Calculated properties

Task: estimate the PBEsol result for HfO2:(Mg,Ta) in the polar Pca2₁ phase, on 3.12% and 6.25% of cation sites respectively (zero external stress, random alloy modelled by one Hf29Ta2MgO64 SQS) (remark: not checked against measurements).
Answer: a-axis lattice parameter 5.221 Å, cell length b 5.004 Å and c-axis lattice constant 5.034 Å

Q: What does rev-vdW-DF2 give for the SiH3CH3* → SiH2CH3* + H* step on Si-terminated CoSi2(111) at a CH3 precoverage of 5.4 nm⁻² (supercell area of 1.12 nm²) (remark: this method missed its lab check on clean surfaces' barriers; the surface itself rearranges; DFT didn't follow the whole path; it binds differently on the clean surface)?
A: The transition-state energy relative to that on the clean surface, both referenced to the gas phase is 0.05 eV.

Q: What does r²SCAN+rVV10 give for the etch step (*O)2SiF2 + CF3(g) → (*O)SiF2• + *OCF3 (CF3• breaking the Si-O back bond, from the O side; once the site has reacted with 1 HF) on α-cristobalite SiO2(101) with 4.9 F per nm² (1.63 nm² cell) (remark: other bonds change too)?
A: The out-of-plane dipole change per cell at the transition state (relative to the surface before reaction, positive outwards) is 0.25 e Å.

Q: What does r²SCAN give for a Ga atom (bonded to 4 O; 2.74 Å from the defect) at an O vacancy (charge +2; the missing O was bonded to 4 In; nearest metals In at 2.2 Å, In at 2.4 Å, In at 2.6 Å, Ga at 2.7 Å and In at 2.8 Å) in non-crystalline In–Ga–Zn oxide with [In]:[Ga]:[Zn] = 2:3:1 (remark: such values missed their lab check; a learned potential made the glass)?
A: The quadrupole interaction constant C_Q of the ⁷¹Ga nucleus is 18.7 MHz and the quadrupolar asymmetry parameter ηQ is 0.88.